Calculated properties

Al1 In3 N3 Sb1 (P3m1) / DFT-HSE06 / average DOS within approximately ±0.2 eV of the Fermi level: 0.122 states/eV per atom
Cu1 Ta2 (Fmmm), in the unit cell of Ta2Au / WC / average DOS within approximately ±0.2 eV of the Fermi level: 0.748 states/eV per atom / average Fermi velocity: 4.662 10⁵ m/s
Cu1 Pt7 (Fm-3m), [111] axis strained uniaxially by -2% / DFT-PBEsol / average DOS within approximately ±0.2 eV of the Fermi level: 1.200 states/eV per atom / energy difference ΔE with respect to the unstrained lattice: 5.296 meV/atom / uniaxial normal stress (compression negative): -5.883 GPa
TiVS4 (P-3m1), on the lattice of HfVS4 / rVV10 / average DOS within approximately ±0.2 eV of the Fermi level: 0.370 states/eV per atom / spin polarization near the Fermi level: 78.85 % / max. atomic spin moment m_s: 1.143 μ_B / E_MCA (positive: easy axis, negative: easy plane): -0.006 meV/atom / magnetocrystalline anisotropy energy density (positive for an easy axis): -0.051 MJ/m³ / atomic orbital magnetic moment (most magnetic element): -0.015 μ_B
ordered YZrSe1.5S1.5 (Pm) / DFT (LDA) (remark: doubtful) / average DOS within approximately ±0.2 eV of the Fermi level: 0.287 states/eV per atom
Al3 Co2 W3 (P-62m) / DFT-PBEsol / average DOS within approximately ±0.2 eV of the Fermi level: 0.649 states/eV per atom
Ba1 In3 Mg1 (I-4m2), [100] axis strained uniaxially by -0.75% / DFT-PBEsol / average DOS within approximately ±0.2 eV of the Fermi level: 0.317 states/eV per atom / energy difference ΔE with respect to the unstrained lattice: 0.402 meV/atom / uniaxial normal stress (compression negative): -0.459 GPa
Ag2 Al1 Cu1 Sc4 (R-3m) / DFT (LDA) / average DOS within approximately ±0.2 eV of the Fermi level: 0.862 states/eV per atom
WC-type VC / DFT (LDA) / average DOS within approximately ±0.2 eV of the Fermi level: 1.123 states/eV per atom / average Fermi velocity: 2.499 10⁵ m/s / max. atomic spin moment m_s: 0.000 μ_B
Ag3 Co2 Cu3 (Amm2) / SCAN+rVV10 / average DOS within approximately ±0.2 eV of the Fermi level: 0.397 states/eV per atom / spin polarization near the Fermi level: -30.20 % / max. atomic spin moment m_s: 1.961 μ_B
Ca1 O1 Pd1 S2 (Cmcm) / rVV10 / average DOS within approximately ±0.2 eV of the Fermi level: 0.477 states/eV per atom
Fe3Rh5 (P4/mmm) / DFT-PBEsol / average DOS within approximately ±0.2 eV of the Fermi level: 1.295 states/eV per atom / spin polarization near the Fermi level: 15.75 % / max. atomic spin moment m_s: 2.276 μ_B / E_MCA (positive: easy axis, negative: easy plane): -0.101 meV/atom / magnetocrystalline anisotropy energy density (positive for an easy axis): -1.282 MJ/m³ / atomic orbital magnetic moment (most magnetic element): 0.057 μ_B
Hf3FeCo2 (P4/mmm) / optB88-vdW / average DOS within approximately ±0.2 eV of the Fermi level: 0.930 states/eV per atom / spin polarization near the Fermi level: 2.78 % / max. atomic spin moment m_s: 0.438 μ_B
Nb5 Ni2 (I4/mmm), external pressure of 16 GPa / DFT-HSE06 / average DOS within approximately ±0.2 eV of the Fermi level: 0.724 states/eV per atom
Bi3 In2 Sb1 (P-6m2), [0001] axis strained uniaxially by -4.5% / DFT-PBEsol (remark: doubtful: the k-mesh, or the interpolation on it, may be too coarse) / average DOS within approximately ±0.2 eV of the Fermi level: 0.461 states/eV per atom / energy difference ΔE with respect to the unstrained lattice: 22.51 meV/atom / uniaxial normal stress (compression negative): -6.473 GPa
PuIn2 (P6/mmm) / r²SCAN+SOC (remark: not the ground state) / average DOS within approximately ±0.2 eV of the Fermi level: 1.199 states/eV per atom / max. atomic spin moment m_s: 5.319 μ_B / maximum magnitude of the site-projected orbital moment: 1.396 μ_B